[rVV10] A15 PtCr₃, starting from the Pm-3n structure: E_form = 0.03 eV/atom
[PET-MAD-S 1.6 (machine-learned potential)] tetragonal TlCsClBr (P4mm): E_form = -1.66 eV/atom
[r2SCAN] rhombohedral AgCoMo₃Nb₃ (R3) (remark: doubtful: it includes the strain energy of another functional's geometry): E_form = 0.18 eV/atom
[LDA] Ni3Cu3Sn2 (Pmm2) (remark: doubtful: it includes the strain energy of another functional's geometry): E_form = -0.12 eV/atom
[PBE+U] Gd3InO6 (R-3): E_form = -3.40 eV/atom
[r2SCAN] Ba2AlTaO6 (Fm-3m): E_form = -3.30 eV/atom
[LDA] tetragonal PbAgLa₂Sb₄ (P4̄m2): E_form = -0.65 eV/atom
[PBE+D3(BJ)] Zn3Pb5O8 (P4mm): E_form = -1.08 eV/atom
[LAK] tetragonal SnTiSr₂O₆ (P4/mmm) (remark: doubtful: it includes the strain energy of another functional's geometry): E_form = -3.02 eV/atom
[PBEsol] tetragonal NbScBa₂O₆ (P4/mmm): E_form = -3.16 eV/atom
[MACE-MPA-0 (machine-learned potential)] InScAs4N6 (P3m1): E_form = 0.27 eV/atom
[LDA] tetragonal TlAuSe₂ (I4̄m2): E_form = 0.04 eV/atom
[rev-vdW-DF2] PbGe3SSe3 (Pm): E_form = -0.34 eV/atom
[PBE] orthorhombic ordered Si₀.₅Ge₀.₅O₂ (Pmn2₁): E_form = -2.09 eV/atom
[WC] KCdSb (P4/nmm): E_form = -0.39 eV/atom
[LAK] tetragonal KCsBrI (P4mm) (remark: doubtful: it includes the strain energy of another functional's geometry): E_form = -1.96 eV/atom
[r2SCAN] Pb2ZrTiO6 (Pmm2): E_form = -2.66 eV/atom
[r2SCAN] orthorhombic InZn₈Y₂Li (Pmmm) (remark: doubtful: it includes the strain energy of another functional's geometry): E_form = -0.30 eV/atom
[PBE+U] monoclinic Mn₂TeSe₂O₈ (C2/c): E_form = -1.61 eV/atom
[PBEsol] rhombohedral GaInSc₂Se₆ (R3): E_form = -1.01 eV/atom
[PBE] monoclinic Ti₂Ni₃PtSi₂ (Pm): E_form = -0.65 eV/atom
[PET-OMAD-S (machine-learned potential)] orthorhombic PbGaCu₆ (Pmm2): E_form = 0.06 eV/atom
[LDA] Cd3Sn2ZnO6 (P4mm): E_form = -0.98 eV/atom
[LDA] Sr2ZrPbO6 (P4/mmm): E_form = -2.93 eV/atom